According to LAK ΔSCF on r2SCAN geometries, a Ga atom (with a share of the trapped electrons; neighbours O at 1.87, 1.97 and 2.01 Å; nearest metal Zn at 2.47 Å; 4.79 Å from the defect) at interstitial H (charge -1; as a hydroxyl; nearest metals Ga at 2.3 Å, Zn at 2.6 Å, In at 2.7 Å, Ga at 2.8 Å and In at 2.8 Å) in a-InGaZnO (In:Ga:Zn = 3:1:2) (remark: not checked against measurements; a learned potential made the glass; it may ionize in a larger cell; metals trap two of the electrons, and in HSE06 such forms are almost never as stable as charge +1; without the cell's charged background, about 0.2 eV higher per unit of positive charge) has a Ga 2p core-level binding energy shift relative to the Ga average in the defect-free film of -1.06 eV.
At the DFT-r2SCAN level, a Ga atom (bonded to 4 O; 3.75 Å from the defect) at interstitial H (charge -1; as a hydroxyl; nearest metals Ga at 2.4 Å, Zn at 2.5 Å, Ga at 2.8 Å, In at 2.8 Å and Zn at 3.0 Å) in a-InGaZnO (In:Ga:Zn = 1:4:1) (remark: not checked against measurements; a learned potential made the glass; metals trap two of the electrons, and in HSE06 such forms are almost never as stable as charge +1; without the cell's charged background, about 0.2 eV higher per unit of positive charge; with the core hole its sign may differ) shows a Ga 1s binding energy shift in the initial-state approximation, relative to the Ga mean in the pristine film of 0.17 eV and a Ga 1s binding energy shift without final-state effects, relative to the same atom in the absence of the defect of 0.01 eV.
At the r2SCAN-D4/SMD//B3LYP-D4 level, the Hf–O cleavage reaction HfF3–OSi(OH)3 + HF + H3O⁺ in water (hafnium silicate cluster model) (3 further explicit waters, etchant at 1 mol/L, its parts already together, an alternative to the lowest path found, a path on which the metal first binds the new group) (remark: this method missed its lab check; the metal has fewer neighbors than in many solids, so may react far more easily than its film; the metal may hold too few waters; ωB97M-V's barriers on metals are below measured ones; forms with a further bridge, which can be much lower, were left out) shows an activation free energy at 25 °C (largest rise from the reactants or any earlier minimum) of 38.2 kJ mol⁻¹.
At the RPBE + a Boltzmann size-effect model level, TiRuP (space group P-62m) (averaged over orientations, single crystal with fully diffuse surfaces) (remark: not checked against measurements; its bulk resistivity comes from a calculation that missed its lab check; the phonons aren't converged; the lattice has imaginary phonons at 295 K in one or more functionals; the mean free path is too short for Boltzmann transport to be reliable) shows a 295 K resistivity of a square nanowire, 5 nm × 5 nm cross-section of 646 uOhm cm, a 295 K resistivity of a square nanowire, 10 nm × 10 nm cross-section of 622 uOhm cm, a 295 K resistivity of a square nanowire, 20 nm × 20 nm cross-section of 610 uOhm cm and a 295 K resistivity of a square nanowire, 50 nm × 50 nm cross-section of 603 uOhm cm.
According to DFT-HSE06, Ta_Hf-Ga_Hf in HfZrO4 (HZO) (space group Pc) (polar orthorhombic phase, Hf and Zr in alternate (001) planes, charge +1, spin 1/2, about C1 symmetry, nucleus: Ga with 6 O at 1.97 to 2.05 Å, part of the defect, 2.02 Å from the atom with the most spin) (remark: a lower, rearranged state exists) has a ⁶⁹Ga quadrupolar coupling constant CQ of 13.2 MHz, an asymmetry parameter of the electric-field-gradient (EFG) tensor of 0.55, an integrated spin magnetization in the atom's Voronoi volume of -0.009 electrons, a s-projected spin magnetization within the atom's PAW sphere of -0.005 electrons and a p-orbital spin population in the atom's PAW sphere of -0.007 electrons.
According to ωB97M-V//ωB97X-D3(BJ), gaseous Sn(dmae)2 (name: bis(2-dimethylaminoethoxo)tin) (remark: not checked against measurements; the ion is at best metastable) has an adiabatic electron affinity (AEA) for forming the rearranged anion of -0.35 eV and an anion VDE (rearranged anion structure) of 1.26 eV.
According to DFT-r2SCAN, Ge-doped InN (P63mc, 6.25% of In sites substituted, 2.0×10²¹ cm⁻³) (periodic array of neutral dopants, at the undoped r2SCAN lattice, no spin-orbit coupling) (remark: not checked against measurements) has an energy shift upon doping of the lowest component of the split valence band maximum of -0.578 eV, a share of the valence-band-edge spectral weight in the lowest split level of 7 %, a change in energy with doping of the next-to-lowest level arising from valence band edge splitting of -0.042 eV and a weight of the second-lowest split VBM level in the spectral function of 84 %.
According to DFT-HSE06, W_Hf-Si_Hf in m-hafnium oxide (net spin 1 μB at charge +1 and 2 μB at charge 0, in a metastable form at charge 0) (remark: such energies were too low in their lab check) has a vertical transition energy for radiative electron capture, initial charge state +1 of 0.74 eV and a vertical photoionisation energy for electron release from charge state 0 of 2.69 eV.
According to BEEF-vdW + harmonic transition-state theory on rescaled rev-vdW-DF2 geometries and vibrations, outward diffusion of N at the Nb(110) surface (1.6 N atoms/nm², from its most stable site up to 2.15 Å deep to that on the surface) (remark: the same calculation in rev-vdW-DF2 missed its lab check) has a lg(k/s⁻¹) at 200 °C of 5.4, a lg(k/s⁻¹) at 300 °C of 6.8 and a lg(k/s⁻¹) at 400 °C of 7.7.
At the DFT-r2SCAN level, Zn substituting for Cu at the Σ5 (310)[001] symmetric tilt grain boundary in θ-CuAl2 (2.2 solute atoms per nm²) (remark: may include another fault beside the boundary; the solute's site lies off the boundary plane) shows a d_min(Zn-Cu) of 2.35 Å, a d_min(Zn-Al) of 2.49 Å, a QTAIM (Bader) atomic charge of the Zn solute of -1.26 e and a normal expansion relative to the clean grain boundary of 0.07 Å.
At the optB86b-vdW on r2SCAN geometries level, a Zn_Si center in RhSi (rhodium silicide) (space group Pnma) (remark: not checked against measurements) shows a dissolution energy of Zn with elemental bulk Zn and Si as reference states of 1.37 eV.
According to HSE06 on r2SCAN geometries, a Ga atom (bonded to 4 O; 2.96 Å from the defect) at an O vacancy holding one H (charge +1; as H on metal; the missing O was bonded to 2 Ga and 2 Zn; nearest metals Zn at 1.7 Å, Ga at 1.9 Å, Ga at 2.3 Å, Zn at 2.4 Å and Ga at 3.4 Å) in amorphous In-Ga-Zn oxide (In:Ga:Zn = 1:3:2) (remark: such values missed their lab check; a learned potential made the glass) has a C_Q(⁷¹Ga) of -19.5 MHz.
According to PBEsol ΔSCF on r2SCAN+rVV10 geometries, an N atom (in C2H9N2Si; bonded to 2 H and Si; accepting an H bond from O, donating an H bond to O) of the adsorbed product of the step O-SiH(NMe2)2* + NH3 → O-SiH(NH2)(NMe2)* + HNMe2 (earlier: SiH(NMe2)3 binds at O-H and loses NMe2 as HNMe2) on hydroxylated α-cristobalite SiO2(101) (single silanols, 4.9 OH/nm²) (coverage 0.61 per nm²) (remark: its lab check passed, but had no case like this; the product may have lower forms) has a N 1s BE (vs. E_vac of the adsorbate-free surface, one-point calibration to experiment) of 404.83 eV.
According to DFT-r2SCAN, a Ti_Al center in rhombohedral lanthanum aluminate (space group R-3c) (in its lowest form at each charge) (remark: not checked against measurements) has a donor level (+1/0) above Ev of 3.53 eV.
At the HSE06 on r2SCAN geometries level, Ag interstitial migration in NbN (niobium nitride) (space group P-6m2) (remark: not checked against measurements; a lower, disordered structure isn't counted; a hybrid on so coarse a k-mesh is unreliable in a metal) shows a barrier to migration parallel to the (001) plane of 1.66 eV.
According to DFT-r2SCAN, an O atom (bonded to 2 Ga and 1 Zn; 2.62 Å from the defect) at an O vacancy (charge +2; the missing O was bonded to 3 Ga and 1 Zn; nearest metals Ga at 1.9 Å, Ga at 2.3 Å, Zn at 2.5 Å, Ga at 2.8 Å and Ga at 3.0 Å) in a-GaZnO (Ga:Zn = 5:1) (remark: such values missed their lab check; a learned potential made the glass; includes a lasting rearrangement of the glass) has a ¹⁷O quadrupole coupling constant (C_Q) of 4.61 MHz and an EFG tensor asymmetry of 0.54.
According to optB86b-vdW, an antiparallel bilayer of H-WTe2 on GaS midway between AbbA BaB and AbbA CbC stacking (sites lettered from the bottom, anions in capitals, strained to a common lattice) (remark: not checked against measurements) has an electrostatic potential jump from the vacuum below to the vacuum above of 13.0 mV.
At the r2SCAN+rVV10 level, 4H-SiC(000-1), with one H on each top C atom, after replacing 1.0 H per nm² by I (0.98 nm² cell) (remark: from a provisional projection; on the hexagonally stacked one of this polytype's two terraces) shows a mean ICOHP per I–C bond, added I with 1 C neighbours of -4.76 eV and a mean I-C bond order (ICOBI) for added I bonded to 1 C of 0.90.
According to r2SCAN+rVV10, the polar Pca2₁ phase of HfO2 with 6.25 cat.% Sc and H on 3.12% of anion sites (stress-free, one quasi-random Hf30Sc2O62H2 cell, lowest unconstrained path found for polarization reversal in 32 formula units) (remark: not checked against measurements) has an energy barrier for polarization reversal of 49.5 meV per formula unit.
At the DFT-r2SCAN level, an O atom (neighbours Ga at 2.07 Å (which has 5 O), In at 2.17 Å (6 O), In at 2.20 Å (6 O), In at 2.34 Å (4 O); 4.18 Å from the defect) at an O vacancy holding one H (charge 0; as H on metal; the missing O was bonded to 1 In and 2 Ga; nearest metals In at 2.1 Å, Ga at 2.1 Å, Ga at 2.2 Å, Ga at 3.1 Å and In at 3.4 Å) in a-InGaO (In:Ga = 1:1) (remark: not checked against measurements; a learned potential made the glass; this form is never the stable one in HSE06) shows a ¹⁷O Fermi contact term of -81.0 MHz, a smallest-magnitude principal value of the ¹⁷O hyperfine tensor of -70.0 MHz, a principal ¹⁷O hyperfine coupling constant of intermediate magnitude of -70.0 MHz and a largest-magnitude ¹⁷O A-tensor principal component of -103 MHz.
At the LAK on r2SCAN geometries level, InSb (space group F-43m) doped with 9.0×10²⁰ cm⁻³ S occupying 6.25% of the Sb sublattice (periodic array of neutral dopants, at the undoped r2SCAN+rVV10 lattice, no spin-orbit coupling) (remark: not checked against measurements; the Fermi level is uncertain; the sampled k-points may miss some valleys) shows a penetration of the Fermi level into the conduction band of 1.083 eV.
According to PBEsol ΔSCF on r2SCAN+rVV10 geometries, a C atom (bonded to 2 F and C; C-F 1.30 Å, C-C 1.34 Å) of intact adsorbed hexafluorobutadiene on amorphous Al2O3 with 7.2 F per nm² (coverage 0.90 per nm²) (remark: its lab check passed, but had no case like this; one small patch, and a learned potential made the glass; the surface is metastable, as it has a lower form) has a C 1s BE (vs. E_vac of the adsorbate-free surface, one-point calibration to experiment) of 296.23 eV.
At the LAK on r2SCAN geometries level, an O atom (neighbours Ga at 1.96 Å (which has 5 O), In at 2.11 Å (5 O), In at 2.19 Å (5 O); 2.8 Å from the defect) at an O vacancy holding one H (charge +1; as H on metal; the missing O was bonded to 2 In and 1 Ga; nearest metals Ga at 1.9 Å, In at 2.1 Å, In at 2.4 Å, Ga at 3.0 Å and In at 3.1 Å) in amorphous In-Ga oxide (In:Ga = 2:1) (remark: such values missed their lab check; a learned potential made the glass) shows a ¹⁷O quadrupole coupling constant (C_Q) of 3.99 MHz and an EFG tensor asymmetry of 0.23.
According to r2SCAN on r2SCAN+rVV10 geometries, a surface Ga atom (bonded to 3 As, and to O of the adsorbate; 0.5 Å below the adsorbate-free surface's top heavy atom) beside intact adsorbed HCOOH on bare GaAs(110) (coverage 0.74 per nm²) has a ground-state Bader charge of Ga of 0.86 e and a final-state Bader charge of Ga, including the core-hole charge of 0.83 e.
According to HSE06 ΔSCF, an O atom (bonded to 2 Si at 1.60 to 1.63 Å with an angle of 136°; 4.9 Å from the defect's centre; 1.7 Å into the amorphous SiO2 from the SiO2/HfO2 interface nearest the channel's upper face) at an O vacancy (charge 0; 0.1 Å into the amorphous HfO2 from the SiO2/HfO2 interface nearest the channel's upper face) in a stack of HfO2/SiO2 bilayer on (001) silicon (remark: atoms' shifts narrowly missed their lab check; one small model of the interface; includes a wider rearrangement of the stack; atoms move off their sites) has an O 1s core-level shift relative to the same atom in the defect-free structure of -0.04 eV.
At the BEEF-vdW on rev-vdW-DF2 geometries level, an ordered monolayer of the amine C10H6F17N (R-NH2 → RNH2*, R = 1H,1H,2H,2H-perfluorodecyl) on bare Rh(111) (remark: this kind of calculation missed its lab check) shows a grafting density giving the lowest per-molecule energy (of 2.3, 2.68 and 3.22) of 2.68 molecules/nm².
According to r2SCAN ΔSCF, a Ga atom (neighbours O at 1.91, 1.92 and 2.04 Å; H at 1.53 Å; nearest metal Ga at 3.15 Å; 1.53 Å from the defect) at an O vacancy with one H 2.5 Å away (charge -1; as H on metal; the missing O was bonded to 2 Ga and 1 Zn; the metals nearest to the vacant site are Ga at 1.4 Å, Zn at 1.6 Å, Ga at 2.9 Å, Ga at 3.4 Å and Zn at 3.4 Å) in a-InGaZnO (In:Ga:Zn = 2:3:1) (remark: not checked against measurements; a learned potential made the glass; metals trap two of the electrons, and in HSE06 such forms are almost never as stable as charge +1; without the cell's charged background, about 0.2 eV higher per unit of positive charge) has a Ga 2p core-level binding energy shift relative to the Ga average in the defect-free film of 0.26 eV.
According to r2SCAN ΔSCF on HSE06 geometries, an In atom (bonded to 5 O at 2.08 to 2.18 Å; 2.5 Å from the defect's centre; 1.3 Å into the amorphous In2O3 from the interface) at an O vacancy with 2 N in place of 2 O beside it (charge +6; 1.3 Å into the amorphous In2O3 from the interface) in a stack of HfO2 on In2O3 (both amorphous) (remark: atoms' shifts narrowly missed their lab check; one small model of the interface; includes a wider rearrangement of the stack; an unsure alignment; atoms move off their sites) has an In 3d core-level shift relative to the same atom in the defect-free structure of 0.55 eV.
At the r2SCAN on r2SCAN+rVV10 geometries level, reacted SiMeCl3 (split into CH3ClSi (on O and Ru) and 2 × Cl (on Ru)) on Ru(0001) surface with a 1/4 ML p(2×2) oxygen adlayer in hcp hollow sites (coverage 0.99 per nm²) (remark: other products may be lower) shows a work function of the adsorbate-covered surface of 4.94 eV.
At the rev-vdW-DF2//r2SCAN+rVV10 level, SiMe3F adsorbed on bare monoclinic ZrO2(-111) (coverage 0.75 per nm², intact) (remark: not checked against measurements; at best metastable, as a reacted form is lower in r2SCAN+rVV10) shows an electronic adsorption energy ΔE_ads, exothermic negative of -0.86 eV.
At the DD-PBE0 on HSE06 geometries level, a Pt_Ga center in 3C-gallium phosphide (charge -2, spin 1/2, about Cs symmetry, nucleus: Pt with 4 P at 2.32 to 2.33 Å, part of the defect and with the most spin) (remark: transition-metal guests' couplings missed their lab check; much of the isotropic part may be the PAW potential's error; the orbital term is left out, and may be large) shows an isotropic ¹⁹⁵Pt hyperfine coupling constant A_iso of -144 MHz.
According to LDA on r2SCAN+rVV10 geometries, the Fe(001)/P4mm-KNbO3(001)/Fe(001) junction in short circuit (17 cation planes thick, ending in KO, bcc Fe strained to fit the film, abrupt single-domain model) (remark: not checked against measurements; sensitive to the k-mesh; carriers spilled into the film in r2SCAN+rVV10, so barriers and fields reflect a pinned band edge, not the interface) has an internal electric field along the film normal (positive along the polarization) of -2.1 MV/cm.